DFT results

Task: estimate the a hydrogen-like model (on r²SCAN's band mass) result for the Na_i defect in In3AlO6 (No. 148) (remark: a hydrogen-like estimate).
Answer: donor depth below E_c 0.03 eV and distance of the deepest charge transition level from the closer band edge 0.03 eV

Task: estimate the a hydrogen-like model (on r²SCAN's band mass) result for the Cl_i defect in Hg2Ge2AsP3 (No. 5) (remark: a hydrogen-like estimate).
Answer: donor depth below E_c 0.00 eV and distance of the deepest charge transition level from the closer band edge 0.00 eV

Task: estimate the r²SCAN, against HSE06's band edges result for the S_i defect in CaF2 (No. 62).
Answer: donor depth below E_c 6.33 eV, acceptor level above the VBM 5.23 eV and distance of the deepest charge transition level from the closer band edge 4.79 eV

Q: What does r²SCAN, against HSE06's band edges give for the Fe_i defect in diamond-cubic Ge (No. 227)?
A: The donor depth below E_c is 0.31 eV and the distance of the deepest charge transition level from the closer band edge is 0.31 eV.

Q: What does r²SCAN+rVV10, against HSE06's band edges give for interstitial Pd in CdIn4As4Se (R3m)?
A: The donor depth below E_c is 0.09 eV and the distance of the deepest charge transition level from the closer band edge is 0.09 eV.

Task: estimate the r²SCAN, against HSE06's band edges result for O vacancy in NdIO5 (C2/c) (remark: 4f levels left out).
Answer: donor depth below E_c 1.99 eV and distance of the deepest charge transition level from the closer band edge 1.07 eV

Task: estimate the r²SCAN, against HSE06's band edges result for the N_O defect in Sr3MoO6 (No. 148).
Answer: donor depth below E_c 1.89 eV, depth of the deepest energy level introduced by nitrogen 1.89 eV and acceptor level above the VBM 2.03 eV

Q: What does a hydrogen-like model (on r²SCAN's band mass) give for the Ag_i defect in MgHgSi2As4 (No. 82) (remark: a hydrogen-like estimate)?
A: The donor depth below E_c is 0.01 eV and the distance of the deepest charge transition level from the closer band edge is 0.01 eV.

Q: What does r²SCAN, against HSE06's band edges give for Mn on Ta's site in CaTa4O11 (P6322)?
A: The donor depth below E_c is 4.14 eV, the acceptor level above the VBM is 1.12 eV and the distance of the deepest charge transition level from the closer band edge is 1.96 eV.

Q: What does a hydrogen-like model (on r²SCAN's band mass) give for the In_Cd defect in chalcopyrite CdSnP2 (remark: a hydrogen-like estimate)?
A: The donor depth below E_c is 0.01 eV and the distance of the deepest charge transition level from the closer band edge is 0.01 eV.

Task: estimate the r²SCAN, against HSE06's band edges result for the N_i defect in coesite (SiO2) (No. 15).
Answer: donor depth below E_c 6.06 eV, acceptor level above the VBM 4.80 eV and distance of the deepest charge transition level from the closer band edge 2.90 eV

Q: What does r²SCAN, against HSE06's band edges give for Bi on S's site in Ag2HgSiSeS3 (Cm)?
A: The donor depth below E_c is 0.64 eV, the acceptor level above the VBM is 1.30 eV and the distance of the deepest charge transition level from the closer band edge is 0.64 eV.

Task: estimate the r²SCAN, against HSE06's band edges result for the Zn_i defect in Si2ON2 (No. 36).
Answer: donor depth below E_c 3.13 eV, acceptor level above the VBM 5.86 eV and distance of the deepest charge transition level from the closer band edge 3.13 eV

Q: What does r²SCAN, against HSE06's band edges give for the Cu_Hg defect in AgHgPO4 (No. 43)?
A: The donor depth below E_c is 1.59 eV, the acceptor level above the VBM is 1.79 eV and the distance of the deepest charge transition level from the closer band edge is 0.28 eV.

Task: estimate the r²SCAN, against HSE06's band edges result for the Sb_Mo defect in Ba7Sr5Mo4N16 (No. 4).
Answer: donor depth below E_c 1.71 eV, acceptor level above the VBM 1.36 eV and distance of the deepest charge transition level from the closer band edge 1.36 eV

Q: What does r²SCAN+rVV10, against HSE06's band edges give for the P_i defect in AsS (No. 60)?
A: The donor depth below E_c is 0.75 eV, the acceptor level above the VBM is 0.46 eV and the distance of the deepest charge transition level from the closer band edge is 0.46 eV.

Task: estimate the r²SCAN, against HSE06's band edges result for the Mn_Ge defect in Ge3N4 (No. 159).
Answer: donor depth below E_c 2.43 eV, acceptor level above the VBM 2.23 eV and distance of the deepest charge transition level from the closer band edge 1.57 eV

Task: estimate the a hydrogen-like model (on r²SCAN's band mass) result for the H_i defect in BaGe2O5 (No. 64) (remark: a hydrogen-like estimate).
Answer: donor depth below E_c 0.02 eV and distance of the deepest charge transition level from the closer band edge 0.02 eV

Task: estimate the a hydrogen-like model (on r²SCAN+rVV10's band mass) result for the Na_i defect in hexagonal GeSb4Te7 (remark: a hydrogen-like estimate).
Answer: donor depth below E_c 0.00 eV and distance of the deepest charge transition level from the closer band edge 0.00 eV

Task: estimate the r²SCAN, against HSE06's band edges result for the Sn_Te defect in Ag2CdSiTeS3 (No. 8).
Answer: donor depth below E_c 1.14 eV, acceptor level above the VBM 1.27 eV, distance of the deepest charge transition level from the closer band edge 0.36 eV, defect emission peak energy 0.83 eV and classical capture barrier 0.54 eV

Q: What does r²SCAN, against HSE06's band edges give for the Ni_i defect in monoclinic PdSe2?
A: The donor depth below E_c is 0.18 eV and the distance of the deepest charge transition level from the closer band edge is 0.18 eV.

Task: estimate the r²SCAN, against HSE06's band edges result for the Ca_In defect in cubic In2O3.
Answer: donor depth below E_c 1.72 eV, acceptor level above the VBM 0.88 eV, distance of the deepest charge transition level from the closer band edge 0.88 eV, defect emission peak energy 0.76 eV and classical capture barrier 0.15 eV

Q: What does r²SCAN, against HSE06's band edges give for the Au_i defect in Lu2Mo4O15 (No. 14)?
A: The donor depth below E_c is 0.95 eV, the distance of the deepest charge transition level from the closer band edge is 1.38 eV and the acceptor level above the VBM is 3.82 eV.

Q: What does r²SCAN, against HSE06's band edges give for the Fe_i defect in Ca4GeN4 (No. 14)?
A: The donor depth below E_c is 0.24 eV and the distance of the deepest charge transition level from the closer band edge is 1.00 eV.